crystal; space group; system; method; remark; result
aqueous SiF3-OPO(OH)2 + HF2⁻ reaction (Si–O cleavage, cluster model of phosphosilicate glass); -; 3 additional explicit water molecules, 1 M etchant, associative mechanism; ωB97M-V/C-PCM//B3LYP-D4; "this method missed its lab check; the change with temperature is unreliable"; log10 of the Eyring rate per bond in s⁻¹ (80 °C, 1 mol/L of etchant) 7.8
(NH2 + H)/Si(100)-(2×1) (1 NH2 and 1 H per dimer, all NH2 on the same side of the row); -; aniline adsorbed, lateral cell area: 1.18 nm²; transition-state theory on rev-vdW-DF2//r²SCAN+rVV10; not checked against measurements; "Arrhenius activation energy of molecular desorption (250 °C) 0.53 eV; log10 of the rate constant of molecular desorption in s⁻¹ (150 °C) 10.6; log10 of the rate constant of molecular desorption in s⁻¹ (250 °C) 11.8; log10 of the rate constant of molecular desorption in s⁻¹ (350 °C) 12.6; log10 of the rate constant of molecular desorption in s⁻¹ (450 °C) 13.1"
ZnSe; F-43m, no. 216; Ag_Zn at the ISF on the (111) plane, charge state -1; r²SCAN; -; "Bader charge of Ag (on the site nearest the fault plane) 0.30 e; distance from Ag to its nearest atom (on the site nearest the fault plane) 2.585 Å; Bader charge of Ag (far from the fault) 0.30 e; distance from Ag to its nearest atom (far from the fault) 2.591 Å"
clean Cu(111) surface; -; "surface Cu atom (bonded to 9 Cu, and to C and W of the adsorbate; 0.1 Å above the adsorbate-free surface's top heavy atom; one of 2 alike) beside reacted W(CO)6 (split into C5O5W (on Cu) and CO (on Cu)), 1.14 nm⁻² coverage"; r²SCAN ΔSCF on r²SCAN+rVV10 geometries; "its lab check passed, but had no case like this; other products may be lower"; "core-level Cu 2p3/2 binding energy (from the Fermi level, calibrated to one measured line) 932.76 eV; core-level Cu 2p3/2 binding-energy shift (relative to the substrate's own line) -0.04 eV; initial-state part of the Cu 2p3/2 shift (relative to the substrate's own line) -0.06 eV; final-state (screening) part of the Cu 2p3/2 shift (relative to the substrate's own line) 0.02 eV"
gas-phase dissociative ionization e⁻ + CuCp(OH) → Cu(OH)⁺ + Cp + 2 e⁻; -; -; r²SCAN-D4//ωB97X-D3(BJ); not checked against measurements; thermochemical threshold energy at 0 K 11.61 eV
Cu2O(100) with a bridging OH density of 5.6 nm⁻², as a model of the native oxide on Cu; -; "reaction [C4H9O3P]H* + HfCl4 → [C4H9O3P]HfCl3* + HCl at a full inhibitor layer of butylphosphonic acid (bound by BuPO3H2 + OH* → PC4H10O3* + H2O; 5.6 per nm²), less one molecule per cell,, lateral cell area: 1.43 nm²"; optB88-vdW//r²SCAN+rVV10; "not checked against measurements; a chelated product may be lower; the reference layer relaxed to a lower form"; reaction energy (from the separated reactants to the separated products) 0.79 eV
amorphous Al2O3 with 7.2 OH per nm²; -; "F atom (bonded to W; one of 6 alike) of intact adsorbed WF6, coverage 0.90 per nm²"; PBEsol ΔSCF on r²SCAN+rVV10 geometries; "not checked against measurements; one small patch, and a learned potential made the glass; the surface is metastable, as it has a lower form; a bond of the surface opens; less sure, as electrons probably drifted into a level that the hole pulls down"; core-level F 1s binding-energy shift (relative to F bonded to W in gaseous WF6) -2.48 eV
half-monolayer (2×1) phase of O in triply coordinated sites on Mo(110); -; "C atom (in C8H8O2Ru; bonded to O and Ru) of reacted tricarbonyl(1,3-cyclohexadiene)ruthenium (split into C8H8O2Ru (on Mo and O) and CO (on Mo)), 0.89 nm⁻² coverage"; r²SCAN ΔSCF on r²SCAN+rVV10 geometries; "its lab check passed, but had no case like this; other products may be lower"; core-level C 1s binding energy (from the Fermi level, calibrated to one measured line) 285.86 eV